Ga on Hf's site near the interface of amorphous HfO2 on amorphous InGaZnO4, 2.0 Å into the amorphous HfO2 from interface 2, at a site bonded to 6 O, Fermi level at the VBM of amorphous InGaZnO4, against α-Ga and hcp Hf
functional: HSE06
remark: one site in one model; a hybrid's energy for a metal is a doubtful reference; not checked against measurements
formation energy of the defect with charge q = 0: 7.35 eV
formation energy of the defect with charge q = -1: 8.35 eV

ZnO (P63mc), wurtzite structure, under a constant hydrostatic pressure of 8 GPa, in tension along [0001], other stresses relaxed, stress and strain counted from the hydrostatic state
functional: r²SCAN
tensile stress (true) at 15% extension: 30.0 GPa
tensile stress (true) at 17.5% extension: 35.6 GPa
tensile stress (true) at 20% extension: 40.1 GPa
tensile stress (true) at 22.5% extension: 42.1 GPa
tensile stress (true) at 23.8% extension: 41.0 GPa
tensile stress (true) at 25% extension: 32.9 GPa

Ru (Fm3̄m), tensile axis ∥ [221], all other σij = 0
functional: r²SCAN
volume change at 1% tensile strain: 0.6 %
volume change at 2.5% tensile strain: 1.4 %

pristine Rh(111), band of the umbrella of CH3 bonded to two Rh (one mode per cell) at the reacting site before the step Me* + H* → CH4 (earlier: CH4 dissociates at a bond to H), cell area 1.0 nm²
functional: r2SCAN+rVV10
remark: such values missed their lab check in r2SCAN+rVV10
harmonic wavenumber: 1288 cm⁻¹
harmonic wavenumber ν̃ of the deuterated analogue (D instead of H): 963 cm⁻¹

4H-SiC (P6₃mc), Ag on the Si site, 4H polytype, charge +1, spin 1, on the hexagonal site of Si, about C1 symmetry, nucleus: Si with 4 C at 1.85 to 1.89 Å, 1.85 Å from the atom with the most spin
functional: r2SCAN on HSE06 geometries
net spin within the atom's Voronoi cell: 0.009 electrons

Mo(110), with half a layer of O in threefold hollows (2×1), then modified (added F: 7.2 per nm²), recoil ejection of F from the surface, F atom 0.02 Å below the topmost atom, with 3 F-Mo bonds to the surface, recoil along the outward surface normal, 1.12 nm² cell, 0 K
functional: r2SCAN molecular dynamics
remark: this method missed its lab check on differences between elements' cohesive energies
recoil energy at the ejection threshold: 5.11 eV
minimum recoil energy for ejection over the removal energy at frozen geometry: 1.05

Si-O bond-breaking reaction in wet etching of borosilicate glass (modeled as a Si(OH)₃-OB(OH)₂ cluster) by aqueous H₂PO₄⁻, explicit solvation by 3 further H2O, 1 mol dm⁻³ etchant, by an associative mechanism
functional: B3LYP-D4/C-PCM
remark: this method missed its lab check
Gibbs free energy increase at 25 °C between the two points that define the ωB97M-V barrier: 49.0 kJ/mol

C diffusion along the coincidence interface of Mo(110) with Ta-terminated WC-type TaN(0001), matched at 15:14 surface cells, rotated by 0.4°, TaN strained by 1.4% and -0.7%
functional: r²SCAN
remark: this method missed its lab check; an idealized interface
segregation energy referenced to the solute's lowest-energy site in bulk Mo (negative values favor segregation): -2.22 eV

amorphous Al₂O₃ with 7.2 F atoms/nm², C atom (bonded to 3 H and C; one of 2 alike) of intact adsorbed AlMe2(OiPr), θ = 0.90 nm⁻²
functional: r2SCAN ΔSCF on r2SCAN+rVV10 geometries
remark: not checked against measurements; one small patch, and a learned potential made the glass; the surface is metastable, as it has a lower form; a bond of the surface opens
shift in carbon 1s binding energy from that of carbon bonded to 3 H and one C in gaseous dimethylaluminium isopropoxide: 0.34 eV
initial-state part of the C 1s shift (relative to C bonded to 3 H and C in gaseous AlMe2(OiPr)): 1.06 eV
C 1s final-state (relaxation) shift relative to C bonded to 3 H and C in gas-phase DMAI: -0.72 eV

β-Si₃N₄(0001) functionalized with NH₂ at 6.0/nm² and NH at 6.0/nm², band of the antisymmetric Si-N stretch of NH bonded to two Si (one mode per cell) at the reacting site before the step Ru(dmbd)(CO)3 → Ru(dmbd)(CO)2* + CO (dmbd = 2,3-dimethylbutadiene), cell area 1.5 nm²
functional: rev-vdW-DF2
⟨d⟩ of the stretching bonds: 1.718 Å

monoclinic HfO₂(1̄11) hydroxylated to 2.3 bridged and 2.3 terminal OH groups/nm², surface O atom (bonded to 3 Hf, and to Si of the adsorbate; 0.9 Å below the adsorbate-free surface's top heavy atom) beside intact adsorbed SiH2(NEt2)2, θ = 0.57 nm⁻²
functional: r2SCAN ΔSCF on r2SCAN+rVV10 geometries
remark: its lab check passed, but had no case like this
O 1s core ionization energy (relative to the vacuum level of the surface with no adsorbate, calibrated using one experimental peak): 536.07 eV
O 1s core-level shift with respect to the substrate line: 0.87 eV
initial-state term of ΔEB(O 1s) relative to the substrate line: 0.53 eV
screening component of the substrate-referenced oxygen 1s binding-energy shift: 0.34 eV

polar o-HfO₂ co-doped on the cation sublattice with Ca (6.25%) and Ta (12.5%), fully relaxed, one Hf₂₆Ta₄Ca₂O₆₄ special quasirandom structure (SQS), single-domain, x_1 along the long axis and x_3 along P, with P referenced to fluorite
functional: PBEsol
remark: not checked against measurements
C44: 81 GPa
C55: 80 GPa
C66: 120 GPa

ordered In₀.₅Al₀.₅P (P4̄m2), C on the Al site
functional: r2SCAN with HSE06 band edges
remark: this method missed its lab check
highest thermodynamically stable charge state: 1 e
lowest stable charge state q: -1 e

hydroxylated monoclinic ZrO2(-111), with 4.5 bridging OH per nm², surface O atom (bonded to H and 2 Zr; donating an H bond to Cl; 0.2 Å below the adsorbate-free surface's top heavy atom) beside the adsorbed product of the step O-H* + TaCl5 → O-TaCl4* + HCl, coverage 0.75 per nm²
functional: r2SCAN+rVV10
remark: the product may have lower forms
bonded O–H distance: 0.96 Å
min. O-Zr bond distance: 2.17 Å
maximum O–Zr bond length: 2.42 Å
H-bond distance between its own H and the accepting Cl atom: 2.54 Å

amorphous In-Zn mixed oxide with a molar In-to-Zn ratio of 1:3, O atom (neighbours Zn at 1.94 Å (which has 4 O), Zn at 1.99 Å (4 O), Zn at 2.06 Å (4 O), Zn at 2.07 Å (4 O); 3.94 Å from the defect) at an O vacancy (charge 0; the missing O was bonded to 4 Zn; nearest metals Zn at 1.2 Å, Zn at 1.5 Å, Zn at 2.6 Å, Zn at 3.0 Å and Zn at 3.0 Å), 1 eV broadening applied, energy calibrant: measured ZnO peak
functional: LAK with a full core hole on r2SCAN geometries
remark: such values missed their lab check; a learned potential made the glass; it may ionize in a larger cell; includes a lasting rearrangement of the glass
photon energy at which the O K-edge absorption cross section first reaches 0.25 Mb: 531.73 eV
O K-edge absorption centroid position in the 528–548 eV window: 538.47 eV
position of the 1st of 3 absorption peaks at the O K edge: 534.5 eV
O K-edge XAS peak position (peak 2 of 3): 539.0 eV
E_peak (O K-edge absorption, peak 3 of 3): 546.1 eV

WOF₄(ads) on Si-terminated t-WSi₂(112) (I precoverage = 5.6 nm⁻²), surface cell area 1.24 nm²
functional: optB88-vdW//rev-vdW-DF2
remark: the same calculation in rev-vdW-DF2 missed its lab check on clean surfaces; the surface itself rearranges; the layer has a lower arrangement that the search missed; may include a further rebuilding of the surface
adsorption energy, with more negative values meaning stronger binding: -0.56 eV

reaction Ta(NH2)Cp(CO)3* → TaCp(CO)3* + NH2* on N-terminated ε-TaN(10-11)
functional: RPBE//rev-vdW-DF2
remark: this method puts whole depositions too far uphill
reaction energy E_rxn, non-interacting separate adsorbates: -1.77 eV

amorphous Ga-Zn mixed oxide with a molar Ga-to-Zn ratio of 1:5, Ga atom (bonded to 4 O; 3.20 Å from the defect) at an O vacancy (charge +2; the missing O was bonded to 1 Ga and 3 Zn; nearest metals Zn at 2.2 Å, Zn at 2.4 Å, Zn at 2.8 Å, Ga at 2.9 Å and Ga at 3.1 Å)
functional: r²SCAN
remark: not checked against measurements; a learned potential made the glass; includes a lasting rearrangement of the glass; without the cell's charged background, about 0.2 eV higher per unit of positive charge; with the core hole its sign may differ
initial-state Ga 1s core-level binding energy shift relative to the Ga average in the defect-free film: -0.13 eV
change in the atom's initial-state Ga 1s binding energy on introducing the defect: -0.13 eV

pristine Ir(111), band of the Ge-H stretch of GeH3 bonded to Ir (2 modes per cell) at the reacting site after the step GeH4 → GeH3* + H*, cell area 1.0 nm²
functional: r2SCAN+rVV10
remark: not checked against measurements; the product may have lower forms
infrared band strength per cell for out-of-plane polarisation: 27 km/mol

SiH₂I₂* dissociating to SiHI₂* + H* on Ni/Si-terminated NiSi(111) at 1.9 acac/nm², 1.54 nm² cell, acac: acetylacetonate
functional: rev-vdW-DF2
remark: a lower path may have been missed; the saddle is mainly another motion than the bond's breaking
breaking Si-H bond distance at the TS: 1.50 Å
absolute value of the transition-state imaginary frequency, frozen slab: 21 cm⁻¹
net Bader charge of the adsorbate at the transition state: -0.09 e
E_ZPE(TS) − E_ZPE(IS): -0.04 eV

gaseous PH(NHMe)2, name: bis(methylamino)phosphine
functional: G0W0@ωB97X-D3(BJ)//ωB97X-D3(BJ)
remark: not checked against measurements
vertical ionization energy from occupied level 13 (counted from the HOMO, degenerate levels as one): 21.9 eV
vertical ionization energy from occupied level 14 (counted from the HOMO, degenerate levels as one): 22.5 eV
vertical ionization energy from occupied level 15 (counted from the HOMO, degenerate levels as one): 27.3 eV
vertical ionization energy from occupied level 16 (counted from the HOMO, degenerate levels as one): 28.0 eV

aqueous cleavage of the Hf-O bond of Hf(OH)3-OZr(OH)3 (a cluster model of doped or mixed HfO2) by F⁻, 3 extra explicit H2O, [etchant] = 1 M, incoming ligand coordinates to the metal first
functional: r2SCAN-D4/SMD//B3LYP-D4
remark: this method missed its lab check; the metal has fewer neighbors than in many solids, so may react far more easily than its film; the metal may hold too few waters; ωB97M-V's barriers on metals are below measured ones; forms with a further bridge, which can be much lower, were left out
activation free energy at 25 °C (largest rise from the reactants or any earlier minimum): 51.0 kJ/mol
log10 of the pseudo-first-order Eyring rate constant per bond in s⁻¹ at 25 °C and 1 mol/L etchant: 3.9

zinc-blende Si₀.₅Ge₀.₅, P on the Ge site next to P on the Si site, an ordered alloy, charge +1, spin 1/2, about C3v symmetry, nucleus: Ge with 1 P at 2.38 Å and 3 Si at 2.39 to 2.41 Å, 2.38 Å from the atom with the most spin, mean of 3 alike
functional: PBEsol on HSE06 geometries
remark: the isotropic part lacks core polarization
isotropic hyperfine coupling A_iso of the ⁷³Ge nucleus: 0.11 MHz
anisotropic ⁷³Ge hyperfine coupling constant b (A∥ = a + 2b): -0.91 MHz

hexagonal La2O3 (P-3m1), N on O's site, net spin 0 μB at charge +7 and 1 μB at charge +6, in a metastable form at charge +6
functional: HSE06 + one-dimensional multiphonon theory
remark: it has rearranged away from the named sites; one charge is never the lowest (negative U); an unsure charge correction; the carrier changes its orbital on the way; from an extrapolated curve; other routes probably dominate; such values missed their lab check badly, and real capture can be far faster
electron capture cross section by direct multiphonon emission at 300 K for the defect in charge state +7: 2.8e-15 cm²
electron capture cross section by direct multiphonon emission at 150 K for the defect in charge state +7: 2.9e-15 cm²
electron capture cross section by direct multiphonon emission at 450 K for the defect in charge state +7: 2.5e-15 cm²
nonradiative electron capture coefficient at 300 K, direct multiphonon emission, for a center initially in charge state +7: 3.2e-08 cm³/s
thermal activation energy of σn near 300 K, electron capture at q = +7: -0.01 eV

Ni(tmeda)Cl₂* + Al(CH₃)₂* → Ni(tmeda)Cl* + Al(CH₃)₂Cl* on Al-terminated Ni₂Al₃(101̄1), tmeda: tetramethylethylenediamine
functional: r2SCAN+rVV10//rev-vdW-DF2
remark: this method puts whole depositions too far uphill
reaction energy E_rxn, non-interacting separate adsorbates: -0.47 eV

Se vacancy near the interface of a-Al₂O₃ on single-layer WSe₂, depth 1.5 Å in the WSe₂ monolayer from interface 2, 3 W neighbours
functional: HSE06+D3(BJ)
remark: one site in one model; not converged with the cell's size; this method missed its lab check
CTL (-1/-2) referenced to the VBM of single-layer WSe₂: 1.73 eV
(-1/-2) defect level below EC of 1L WSe₂: 0.02 eV
-1/-2 trap level above the valence band edge of amorphous Al₂O₃: 3.92 eV
(-1/-2) charge transition level below the CBM of amorphous Al₂O₃: 1.51 eV

amorphous In-Zn oxide (In:Zn = 5:1), 12 Zn atoms, defect-free, quenched sample 6
functional: LAK on r2SCAN geometries
remark: such values missed their lab check; a learned potential made the glass
mean abs(C_Q) of Zn-67 over all sites: 21.7 MHz
average absolute ⁶⁷Zn NQCC (C_Q) across the 10 sites bonded to 4 O atoms: 22.5 MHz

RuSi (Pm-3m), free-standing 2.27 nm thick (110) film, 11 atomic layers
functional: PBEsol on rescaled r2SCAN geometries
remark: not checked against measurements
energy ΔE above the bulk crystalline phase (T = 0 K): 0.129 eV/atom
energy relative to bulk, normalised to the nominal surface area (T = 0 K): 1.89 J m-2

TiSi₂ (Cmcm), Sn impurity, chemical potentials bounded by the elemental phases or spontaneous vacancy formation, competing compounds not considered
functional: RPBE on r2SCAN geometries
remark: the same calculation in r2SCAN missed its lab check
activation energy for Si-vacancy-mediated diffusion at equilibrium under Ti-rich conditions, referenced to the most stable site: 0.48 eV
activation energy for Si-vacancy-mediated diffusion at equilibrium under Si-rich conditions, referenced to the most stable site: 1.17 eV

a-Na₂Si₂O₅, one Ar atom, at one cell's bottleneck, in a ring of 2 Na, 5 Si and 7 O atoms, centred 1.3 Å from the nearest atom of the undisturbed glass, closest contact Ar to O 2.60 Å
functional: r2SCAN+rVV10
remark: a learned potential made the glass; bonds of the glass change
hop length: 7.1 Å
maximum net host-atom displacement Δr_max for the jump: 1.1 Å
hopping barrier for that one jump from its shallower minimum, using coarser settings: 1.28 eV
single-hop migration barrier from the deeper site (coarser settings): 1.29 eV

SiO₂/Si(111), O dangling bond (backed by one Si) (charge 0; spin moment 1 μB; 4.2 Å into the amorphous SiO2 from the interface; nearest its centre are O at 0.0 Å, Si at 1.6 Å and Si at 1.6 Å) in a stack
functional: PBEsol on HSE06 geometries
remark: atoms' shifts narrowly missed their lab check; one small model of the interface; atoms move off their sites; the defect has rebonded away from its first site
O 1s ΔBE due to the defect (initial state, single atom, r = 2.8 Å from the defect centre): 0.14 eV
O 1s ΔBE due to the defect (initial state, single atom, r = 3.3 Å from the defect centre): 0.04 eV
Si 2p ΔBE due to the defect (initial state, single atom, r = 3.4 Å from the defect centre): 0.01 eV
Si 2p ΔBE due to the defect (initial state, single atom, r = 3.8 Å from the defect centre): -0.01 eV
O 1s ΔBE due to the defect (initial state, single atom, r = 3.8 Å from the defect centre): -0.07 eV
O 1s ΔBE due to the defect (initial state, single atom, r = 3.9 Å from the defect centre): 0.04 eV

OsAl (Pm-3m), Zn migration by the vacancy mechanism, on Al's site, paired with a vacancy of Al, rich limits set by the pure elements or spontaneous vacancies, ignoring other compounds
functional: r²SCAN
remark: this method missed its lab check; an upper bound; diffusion in real samples may be far faster
Ea for diffusion, equilibrium cv, Os-rich: 6.03 eV
Ea for diffusion, equilibrium cv, Al-rich: 6.92 eV